First-principles data

solid Sr(C13H25N2)2 (C13H25N2 has SMILES CC(=CC(C)=NC(C)(C)C)[N-]C(C)(C)C), molecular crystal, space group P21/c, 4 formula units per primitive cell by r2SCAN-D4//rev-vdW-DF2 (remark: the same calculation in rev-vdW-DF2 missed its lab check on differences between like compounds) → static energy of sublimation ΔE$_{sub}$, phonons and molecular vibrations excluded 129.3 kJ/mol, enthalpy of sublimation at 298 K, estimated as the static sublimation energy minus 2RT 124.3 kJ/mol, ΔE$_{disp}$ (D4 part of the static sublimation energy) 95.7 kJ/mol
solid Cr(C13H14)(CO)3 (C13H14 has SMILES C=CCC1C(C)=Cc2ccccc21), molecular crystal, space group P21/c, 4 formula units per primitive cell by r2SCAN-D4//rev-vdW-DF2 (remark: the same calculation in rev-vdW-DF2 missed its lab check on differences between like compounds) → static energy of sublimation ΔE$_{sub}$, phonons and molecular vibrations excluded 123.7 kJ/mol, enthalpy of sublimation at 298 K, estimated as the static sublimation energy minus 2RT 118.8 kJ/mol, ΔE$_{disp}$ (D4 part of the static sublimation energy) 67.2 kJ/mol
solid Mn(C11H25NPTe)2 (C11H25NPTe has SMILES CC(C)[N-]P(=[Te])(C(C)(C)C)C(C)(C)C), molecular crystal, space group P21/c, 4 formula units per primitive cell by rev-vdW-DF2 (remark: this method missed its lab check on differences between like compounds; the crystal's bond lengths may be wrong, to judge by measurements; this functional's sublimation energies depend on the pseudopotentials) → static energy of sublimation ΔE$_{sub}$, phonons and molecular vibrations excluded 153.4 kJ/mol, enthalpy of sublimation at 298 K, estimated as the static sublimation energy minus 2RT 148.4 kJ/mol, crystal dissociation energy into unrelaxed monomers 160.6 kJ/mol, single-molecule energy change on optimisation in vacuo from the solid-state geometry -7.2 kJ/mol
solid Yb(C11H24N3)(C5H5)2 (C11H24N3 has SMILES CC(C)[N-]C(=NC(C)(C)C)NC(C)C), molecular crystal, space group Pbca, 8 formula units per primitive cell by r2SCAN-D4//rev-vdW-DF2 (remark: the same calculation in rev-vdW-DF2 missed its lab check on differences between like compounds) → static energy of sublimation ΔE$_{sub}$, phonons and molecular vibrations excluded 120.9 kJ/mol, enthalpy of sublimation at 298 K, estimated as the static sublimation energy minus 2RT 115.9 kJ/mol, ΔE$_{disp}$ (D4 part of the static sublimation energy) 80.1 kJ/mol